[PBEsol ΔSCF on r²SCAN+rVV10 geometries] (101) face of alpha-cristobalite SiO2 with 2.4 O-bound trimethylsilyl groups and 2.4 OH groups per square nanometre, C atom (in C2H2; bonded to H and C, and to Si of the surface) of reacted C2H2 (turned into C3H5 (with CH3 from the slab, on Si)), adsorbate coverage of 0.61 per nm² (remark: its lab check passed, but had no case like this; one of several forms of this termination; other products may be lower): BE(C 1s) relative to E_vac of the surface prior to adsorption (single-line experimental calibration) = 288.46 eV
[r²SCAN ΔSCF on r²SCAN+rVV10 geometries] clean m-HfO2(001), C atom (in C6H15O3Si; bonded to 2 H, O and C; C-O 1.49 Å, C-C 1.50 Å) of reacted Si(OEt)4 (split into C6H15O3Si (on Hf and O) and C2H5O (on Hf)), adsorbate coverage of 0.95 per nm² (remark: its lab check passed, but had no case like this; the surface is metastable, as it has a lower form; other products may be lower): BE(C 1s) relative to E_vac of the surface prior to adsorption (single-line experimental calibration) = 292.93 eV